First-principles data

With harmonic transition-state theory on rev-vdW-DF2, we obtain for the reaction CCO* → CO* + C* on Ru(10-11) (remark: this method missed its lab check on barriers) a lg(k_fwd/s⁻¹) at 200 °C of 8.1, a lg(k_fwd/s⁻¹) at 300 °C of 8.9, a lg(k_fwd/s⁻¹) at 400 °C of 9.5 and a log10 of the reverse rate constant in s⁻¹ at 300 °C, per site at unit coverages of 0.1.

Calculations on the dissociation of adsorbed AlH3 into adsorbed AlH2 and H on Mo(110) with harmonic transition-state theory on optB88-vdW//rev-vdW-DF2 (remark: the same calculation in rev-vdW-DF2 missed its lab check on barriers) yield a lg(k_fwd/s⁻¹) at 200 °C of 9.2, a lg(k_fwd/s⁻¹) at 300 °C of 9.8, a lg(k_fwd/s⁻¹) at 400 °C of 10.2, a log10 of the reverse rate constant in s⁻¹ at 300 °C, per site at unit coverages of 7.5 and a log10 γ at 300 °C, γ = reaction probability per gas-surface collision of 0.0.